DFT results

crystal & symmetry & case & theory & remark & result \\
\hline
CuFeAg$_{2}$Sb$_{2}$O$_{8}$ & P$\bar{4}$ & - & PBEsol+DMFT & - & largest lasting magnetic moment of any d shell in the paramagnetic regime 3.780 Bohr magnetons; max. d-shell μ$_{inst}$ 3.820 Bohr magnetons \\
ZrMo2Se8 & C2/m & - & PBEsol+DMFT & - & largest lasting magnetic moment of any d shell in the paramagnetic regime 0.133 Bohr magnetons; max. d-shell μ$_{inst}$ 1.770 Bohr magnetons; mass enhancement m*/m 1.067 \\
MoZr$_{4}$N$_{4}$ & I4/m & - & PBEsol+DMFT & - & largest lasting magnetic moment of any d shell in the paramagnetic regime 0.149 Bohr magnetons; max. d-shell μ$_{inst}$ 1.728 Bohr magnetons; mass enhancement m*/m 1.080 \\
Cu$_{3}$Ni$_{2}$Co$_{2}$ & Imm2 & -1% uniaxial strain along [001] & PBEsol+DMFT & - & largest lasting magnetic moment of any d shell in the paramagnetic regime 1.299 Bohr magnetons; max. d-shell μ$_{inst}$ 1.723 Bohr magnetons; mass enhancement m*/m 3.373 \\
Cu$_{2}$SrO$_{3}$ & Pmmn & -2% uniaxial strain along [001] & PBEsol+DMFT & - & largest lasting magnetic moment of any d shell in the paramagnetic regime 0.793 Bohr magnetons; max. d-shell μ$_{inst}$ 0.920 Bohr magnetons \\
Ga$_{4}$AuPdSc$_{2}$ & Amm2 & - & PBEsol+DMFT & - & largest lasting magnetic moment of any d shell in the paramagnetic regime 0.000 Bohr magnetons; max. d-shell μ$_{inst}$ 0.768 Bohr magnetons; mass enhancement m*/m 1.002 \\
Ni$_{4}$S & P$\bar{4}$2$_{1}$c & - & PBEsol+DMFT & - & largest lasting magnetic moment of any d shell in the paramagnetic regime 0.113 Bohr magnetons; max. d-shell μ$_{inst}$ 0.986 Bohr magnetons; mass enhancement m*/m 1.577 \\
cobalt distannide & I4/mcm & +1% uniaxial strain along [100] & PBEsol+DMFT & - & largest lasting magnetic moment of any d shell in the paramagnetic regime 0.180 Bohr magnetons; max. d-shell μ$_{inst}$ 1.397 Bohr magnetons; mass enhancement m*/m 1.365 \\
Mn4FeAl5 & P4/mmm & - & PBEsol+DMFT & - & largest lasting magnetic moment of any d shell in the paramagnetic regime 2.243 Bohr magnetons; max. d-shell μ$_{inst}$ 2.746 Bohr magnetons \\
Ti$_{2}$Se$_{3}$ & R$\bar{3}$m & - & PBEsol+DMFT & - & largest lasting magnetic moment of any d shell in the paramagnetic regime 0.268 Bohr magnetons; max. d-shell μ$_{inst}$ 1.584 Bohr magnetons; mass enhancement m*/m 1.308 \\
NiCaO$_{2}$ & P4/mmm & - & PBEsol+DMFT & - & largest lasting magnetic moment of any d shell in the paramagnetic regime 1.760 Bohr magnetons; max. d-shell μ$_{inst}$ 1.834 Bohr magnetons \\
CoRh$_{7}$ & Fm$\bar{3}$m & - & PBEsol+DMFT & not the ground state & largest lasting magnetic moment of any d shell in the paramagnetic regime 0.953 Bohr magnetons; max. d-shell μ$_{inst}$ 1.716 Bohr magnetons; mass enhancement m*/m 1.496 \\
CrTi$_{2}$CN$_{2}$ & Fmm2 & at 8 GPa & PBEsol+DMFT & - & largest lasting magnetic moment of any d shell in the paramagnetic regime 2.262 Bohr magnetons; max. d-shell μ$_{inst}$ 2.705 Bohr magnetons \\
Sr3MoSe6 & C2/m & - & PBEsol+DMFT & - & largest lasting magnetic moment of any d shell in the paramagnetic regime 1.517 Bohr magnetons; max. d-shell μ$_{inst}$ 2.227 Bohr magnetons \\
IrCrTe & Cmcm & at 4 GPa & PBEsol+DMFT & - & largest lasting magnetic moment of any d shell in the paramagnetic regime 0.275 Bohr magnetons; max. d-shell μ$_{inst}$ 2.061 Bohr magnetons; mass enhancement m*/m 1.295 \\
MoRu$_{3}$N$_{2}$ & P3m1 & - & PBEsol+DMFT & - & largest lasting magnetic moment of any d shell in the paramagnetic regime 0.153 Bohr magnetons; max. d-shell μ$_{inst}$ 1.748 Bohr magnetons; mass enhancement m*/m 1.183 \\
Ru$_{6}$NiCo & Cmmm & - & PBEsol+DMFT & - & largest lasting magnetic moment of any d shell in the paramagnetic regime 1.313 Bohr magnetons; max. d-shell μ$_{inst}$ 1.804 Bohr magnetons; mass enhancement m*/m 2.175 \\
CoFeTaTi & F$\bar{4}$3m & -3% biaxial strain in the (001) plane, other dimensions held & PBEsol+DMFT & - & largest lasting magnetic moment of any d shell in the paramagnetic regime 0.480 Bohr magnetons; max. d-shell μ$_{inst}$ 1.700 Bohr magnetons; mass enhancement m*/m 1.585 \\
Co3CuSe4S4 & C2/m & +4.5% shear strain between [010] and [100] & PBEsol+DMFT & - & largest lasting magnetic moment of any d shell in the paramagnetic regime 0.202 Bohr magnetons; max. d-shell μ$_{inst}$ 1.369 Bohr magnetons; mass enhancement m*/m 1.182 \\
cuprous chromite & P6$_{3}$/mmc & - & PBEsol+DMFT & - & largest lasting magnetic moment of any d shell in the paramagnetic regime 2.915 Bohr magnetons; max. d-shell μ$_{inst}$ 3.058 Bohr magnetons \\
GaNiIrLi & F$\bar{4}$3m & - & PBEsol+DMFT & - & largest lasting magnetic moment of any d shell in the paramagnetic regime 0.088 Bohr magnetons; max. d-shell μ$_{inst}$ 0.991 Bohr magnetons; mass enhancement m*/m 1.260 \\
NiPt$_{4}$CrP & P4/mmm & - & PBEsol+DMFT & - & largest lasting magnetic moment of any d shell in the paramagnetic regime 3.475 Bohr magnetons; max. d-shell μ$_{inst}$ 3.717 Bohr magnetons \\
Sb$_{4}$MnSe$_{8}$ & R$\bar{3}$m & - & PBEsol+DMFT & - & largest lasting magnetic moment of any d shell in the paramagnetic regime 4.063 Bohr magnetons; max. d-shell μ$_{inst}$ 4.153 Bohr magnetons \\
AlCo$_{4}$Mn$_{2}$Ge & P4/mmm & - & PBEsol+DMFT & - & largest lasting magnetic moment of any d shell in the paramagnetic regime 3.365 Bohr magnetons; max. d-shell μ$_{inst}$ 3.556 Bohr magnetons \\
CuS$_{2}$O$_{7}$ & P$\bar{1}$ & at 3 GPa & PBEsol+DMFT & - & largest lasting magnetic moment of any d shell in the paramagnetic regime 0.944 Bohr magnetons; max. d-shell μ$_{inst}$ 0.977 Bohr magnetons \\
inverse Heusler AlCoMn$_{2}$ & - & - & PBEsol+DMFT & - & largest lasting magnetic moment of any d shell in the paramagnetic regime 2.378 Bohr magnetons; max. d-shell μ$_{inst}$ 2.845 Bohr magnetons \\
Al$_{2}$VTi$_{3}$N$_{2}$ & P$\bar{6}$m2 & - & PBEsol+DMFT & - & largest lasting magnetic moment of any d shell in the paramagnetic regime 0.316 Bohr magnetons; max. d-shell μ$_{inst}$ 1.870 Bohr magnetons; mass enhancement m*/m 1.260 \\
CrCu$_{2}$GeSe$_{4}$ & I$\bar{4}$2m & +1.5% biaxial strain in the (001) plane & PBEsol+DMFT & - & largest lasting magnetic moment of any d shell in the paramagnetic regime 4.301 Bohr magnetons; max. d-shell μ$_{inst}$ 4.391 Bohr magnetons \\
GaV$_{2}$C & P6$_{3}$/mmc & - & PBEsol+DMFT & - & largest lasting magnetic moment of any d shell in the paramagnetic regime 0.125 Bohr magnetons; max. d-shell μ$_{inst}$ 1.794 Bohr magnetons; mass enhancement m*/m 1.209 \\
Fe2CoNiGe8 & Immm & +1.6% biaxial strain in the (010) plane, other dimensions held & PBEsol+DMFT & - & largest lasting magnetic moment of any d shell in the paramagnetic regime 0.528 Bohr magnetons; max. d-shell μ$_{inst}$ 1.713 Bohr magnetons; mass enhancement m*/m 1.681 \\
NbSiC$_{2}$ & Pmc2$_{1}$ & - & PBEsol+DMFT & - & largest lasting magnetic moment of any d shell in the paramagnetic regime 0.083 Bohr magnetons; max. d-shell μ$_{inst}$ 1.652 Bohr magnetons; mass enhancement m*/m 1.071 \\
manganese tetraboride & Pnnm & - & PBEsol+DMFT & - & largest lasting magnetic moment of any d shell in the paramagnetic regime 0.432 Bohr magnetons; max. d-shell μ$_{inst}$ 1.787 Bohr magnetons; mass enhancement m*/m 1.830 \\